{"compound": "Ge", "space_group": "#227", "system": "Fe on Ge's site at the 30° Shockley partial, Burgers vector 1/6⟨112⟩, line along ⟨110⟩, glide plane (111), core structure: glide set, with its core atoms paired along the line, one defect per 16.1 Å of line", "method": "dielectric-dependent r2SCAN hybrid on r2SCAN geometries", "remark": "the same calculation in r2SCAN missed its lab check in Si; an electronic state is unsure", "defect–dislocation interaction energy at defect charge q = -1, with attraction counted as positive [eV]": 0.62}
{"compound": "InP", "space_group": "#216", "system": "In on P's site at the P core of the 90° Shockley partial, Burgers vector 1/6⟨112⟩, line along ⟨110⟩, glide plane (111), core structure: glide set, with the double-period reconstruction, one defect per 16.7 Å of line", "method": "HSE06 on r2SCAN geometries", "remark": "the same calculation in r2SCAN missed its lab check in Si", "binding energy to the dislocation (positive = attractive) at a Fermi level 0.55 eV above the VBM [eV]": 2.01, "binding energy to the dislocation (positive = attractive) at a Fermi level 1.35 eV above the VBM [eV]": 2.36}
{"compound": "GaN", "space_group": "#186", "system": "Sc on Ga's site at the threading edge (a-type) dislocation, Burgers vector 1/3⟨11-20⟩, line along [0001], glide plane (1-100), core structure: 8 ring, one defect per 10.4 Å of line", "method": "dielectric-dependent r2SCAN hybrid on r2SCAN geometries", "remark": "the same calculation in r2SCAN missed its lab check in Si; the clean core has a lower form, which was corrected for; the core shifts or is rebuilt, so it depends on the defects' spacing", "defect–dislocation interaction energy at defect charge q = 0, with attraction counted as positive [eV]": 1.65}
{"compound": "Si", "space_group": "#227", "system": "interstitial Li at the 90° Shockley partial, Burgers vector 1/6⟨112⟩, line along ⟨110⟩, glide plane (111), core structure: glide set, with the double-period reconstruction, one defect per 15.4 Å of line", "method": "HSE06 on r2SCAN geometries", "remark": "the same calculation in r2SCAN missed its lab check", "binding energy to the dislocation (positive = attractive) at a Fermi level 0.09 eV above the VBM [eV]": 0.30, "binding energy to the dislocation (positive = attractive) at a Fermi level 0.97 eV above the VBM [eV]": 0.30}
{"compound": "SiC", "space_group": "#216", "system": "interstitial He at the C core of the 90° Shockley partial, Burgers vector 1/6⟨112⟩, line along ⟨110⟩, glide plane (111), core structure: glide set, with the double-period reconstruction, one defect per 12.3 Å of line", "method": "HSE06 on r2SCAN geometries", "remark": "the same calculation in r2SCAN missed its lab check in Si", "binding energy to the dislocation (positive = attractive) at a Fermi level 0.55 eV above the VBM [eV]": 1.15, "binding energy to the dislocation (positive = attractive) at a Fermi level 2.23 eV above the VBM [eV]": 1.15}
{"compound": "GaAs", "space_group": "F-43m", "system": "Fe on Ga's site at the perfect screw dislocation, Burgers vector 1/2⟨110⟩, line along ⟨110⟩, core structure: glide set, reconstructed with a double period, one defect per 16.0 Å of line", "method": "dielectric-dependent r2SCAN hybrid on r2SCAN geometries", "remark": "the same calculation in r2SCAN missed its lab check in Si", "defect–dislocation interaction energy at defect charge q = -1, with attraction counted as positive [eV]": 0.50}
{"compound": "GaP", "space_group": "#216", "system": "interstitial Li at the P core of the 30° Shockley partial, Burgers vector 1/6⟨112⟩, line along ⟨110⟩, glide plane (111), core structure: glide set, with its core atoms paired along the line, one defect per 15.4 Å of line", "method": "dielectric-dependent r2SCAN hybrid on r2SCAN geometries", "remark": "the same calculation in r2SCAN missed its lab check in Si; includes the potential of a charged line, which depends on the cell", "defect–dislocation interaction energy at E_F = E_g/2 above the VBM, attraction counted as positive, charge -1 at the core and +1 in bulk [eV]": 0.92}
{"compound": "AlAs", "space_group": "F-43m", "system": "Cu on Al's site at the Al core of the 30° Shockley partial, Burgers vector 1/6⟨112⟩, line along ⟨110⟩, glide plane (111), core structure: glide set, with its core atoms paired along the line, one defect per 16.1 Å of line", "method": "r2SCAN", "remark": "this method missed its lab check in Si", "defect–dislocation interaction energy at E_F = E_g/2 above the VBM, attraction counted as positive, charge 0 at the core and -1 in bulk [eV]": 1.42, "defect–dislocation interaction energy at defect charge q = +1, with attraction counted as positive [eV]": 2.56, "defect–dislocation interaction energy at defect charge q = 0, with attraction counted as positive [eV]": 1.91}
{"compound": "Al", "space_group": "#225", "system": "Au on Al's site at the 1/2⟨110⟩ 60° dislocation, b = 1/2⟨110⟩, line direction ⟨110⟩, slip plane (111), defect spacing of 8.5 Å along the line", "method": "PBEsol", "remark": "the same calculation in r2SCAN missed its lab check", "binding energy to the dislocation (positive = attractive) [eV]": 0.14}